The (010) surface of InAlPSb (Cc) (17.0 Å film) was studied in DFT-LDA, where its ionization potential equals 5.12 eV.
Within DFT-LDA, a sheet of ZnPS3 (R-3) (1 layer) is found to have an ionization potential of 6.14 eV.
Within DFT-LDA, a (010)-oriented Pb5S2SeTe2 surface (Imm2, orthorhombic) (12.4 Å film) is found to have an ionization potential of 4.73 eV.
Neutral V_S (site 2 of 3) in a sheet of Sb2S3 (diantimony trisulfide) (30-atom cell) was studied in DFT-LDA, where its ionization potential equals 4.90 eV.
The (010) surface of ZnWO4 (P21/c) (4.7 Å film) was studied in r2SCAN+SOC, where its ionization potential equals 7.50 eV.
The (001) surface of TiRuO3 (P21/m) (13.4 Å film) was studied in SOGGA, where its ionization potential equals 5.09 eV.
Within DFT (PBEsol), a (010)-oriented InGaPAs surface (Pmm2, orthorhombic) (18.3 Å film) is found to have an ionization potential of 4.86 eV.
Within HSE06 hybrid DFT, the (100) surface of Rb2SiH5F (I4mm) (11.4 Å film) is found to have an ionization potential of 4.97 eV.